{"compound": "reaction MoCl5* + Si* → MoCl4* + SiCl* on Si-terminated tetragonal MoSi2(112) precovered with 16.9 Si per nm²", "system": "surface cell area 1.24 nm²", "method": "rev-vdW-DF2", "remark": "the layer has a lower arrangement that the search missed; the surface itself rearranges; the layer rearranges into a lower form than its reference", "stretched Mo-Cl bond length in the TS geometry (bond breaking) [Å]": 2.44, "Cl-Si bond length in the transition state (forming bond) [Å]": 3.31, "transition-state imaginary-mode wavenumber with immobile slab atoms, sign dropped [cm^-1]": 64, "q_ads(TS), net Bader charge [e]": -1.21, "ZPVE correction to the forward barrier height [eV]": -0.01}
{"compound": "aqueous [MnO4]²⁻", "system": "tetrahedral, doublet", "method": "B3LYP-D4/C-PCM with 12 explicit outer waters", "mean Mn–O(oxido) bond length [Å]": 1.640, "average number of solute–outer water hydrogen bonds with the solute as donor": 0.0, "average number of hydrogen bonds accepted from outer-sphere water molecules": 8}
{"compound": "β-Ga₂O₃", "system": "Cu-for-Ga substitution (Cu_Ga), lowest-energy structure taken separately for each charge", "method": "DD-r2SCAN", "remark": "the supercell may bias an open shell's anisotropy; not checked against measurements", "algebraically smallest eigenvalue of Pij, the elastic dipole tensor, in the 0 charge state (positive if the crystal expands) [eV]": -1.6, "second-largest principal component of the elastic dipole tensor for charge state 0 (positive if the defect expands the lattice) [eV]": -1.5, "largest principal value of the elastic dipole tensor in charge state 0 (positive for lattice expansion) [eV]": -1.2}
{"compound": "oxygen vacancy complexed with hydrogen in the vicinity of the interface of amorphous Al₂O₃ with bixbyite-type In₂O₃(001)", "system": "0.1 angstroms inside the Al₂O₃ (amorphous) from interface 1", "method": "HISS", "remark": "one site in one model; a nearby site is lower; a lower state of another sort isn't counted; a lower structure may be missing; the passivant doesn't stay bonded at the defect; not checked against measurements", "H binding energy at fixed charge state q = +2 (free-atom reference, positive = bound) [eV]": 2.84, "energy gained by binding a free H atom with the Fermi level at the top of the valence band of bixbyite In₂O₃ [eV]": 5.99, "binding energy relative to an isolated H atom with the Fermi level at midgap of bixbyite In₂O₃ (positive = bound) [eV]": 4.21}
{"compound": "HfO₂, polar orthorhombic phase (Pca21)", "system": "(011) film, biaxial in-plane strain of -1%", "method": "r2SCAN+rVV10", "effective coordination number of Hf": 6.8, "average first-shell bond length of Hf [Å]": 2.126, "effective coordination number of O": 3.4, "average first-shell bond length of O [Å]": 2.124}
{"compound": "Σ13 (111) twist grain boundary in fcc Rh", "method": "RPBE", "remark": "not checked against measurements; the work of separation may be too high", "separation work [J m-2]": 3.06}
{"compound": "antiparallel bilayer of SnS2 on GaSe sliding from AbbA BaC to AbbA CbA stacking", "system": "bottom-up stacking notation, uppercase anions, strained into a commensurate 1×1 cell", "method": "LDA", "remark": "not checked against measurements; the LDA lacks long-range dispersion", "interlayer binding energy (in AbbA CbA stacking) [meV/Å²]": 10.19}
{"compound": "first intermediate in the aqueous cleavage of the Si-O bond of SiF3-OGe(OH)3 (a cluster model of SiGe's oxide) by F⁻", "system": "3 further explicit waters, etchant at 1 mol/L, associative path; at this point: adduct", "method": "ωB97M-V/SMD//B3LYP-D4", "WBI(Si–O_leaving)": 0.71, "net atomic charge of the silicon centre from intrinsic atomic orbitals [e]": 2.04, "net atomic charge of the leaving O from IAO population analysis [e]": -0.99}